Calculated properties

We ran DFT (r2SCAN) on tetragonal TbMgGa$_{3}$ [I$\bar{4}$m2] (remark: 4f moments left out) and found that its net magnetic moment is 0.00 μB/atom.

We ran the study of a defect (r2SCAN+rVV10, against HSE06's band edges) on As$_{S}$ in hexagonal MoS$_{2}$ [P6$_{3}$/mmc] and found that its defect's formation energy in mid-gap, under the growth that favours it is 0.32 eV.

When orthorhombic MnFe$_{5}$ [Amm2] is calculated with DFT (r2SCAN), the volume is 12.6 Å³/atom.

We ran DFT (r2SCAN) on the (01-15) surface of Hf4CN3 [R-3m] and found that its surface energy is 1.99 J/m2.

We ran r2SCAN+rVV10 on monoclinic NpAsTe [P2$_{1}$/m] and found that its largest atomic moment is 3.68 μB, its magnetisation is 0.00 T, its size of the spin polarisation at Fermi level is 0.00 % and its lead of parallel spins over the best other order is -164 meV per magnetic atom.

When the orthorhombic La$_{3}$Sn$_{4}$ (001) surface [Cmcm] is calculated with DFT (r2SCAN), the surface energy is 0.69 J/m2.

When hcp Mg is calculated with r2SCAN+rVV10, the mean surface energy of the equilibrium shape is 0.779 J/m², the share of the equilibrium shape on its main form of face is 48 %, the flatness of the equilibrium shape is 1.06, the elongation of the equilibrium shape is 1, the sphericity of the equilibrium shape is 0.94 and the formation energy of a 5 nm particle is 0.138 eV per atom. Measurements on it find a mean surface energy of 0.79 J/m².

When monoclinic Pr$_{2}$Cu$_{2}$Cd [C2/m] is calculated with DFT (r2SCAN) (remark: 4f moments left out), the net magnetic moment is 0.00 μB/atom.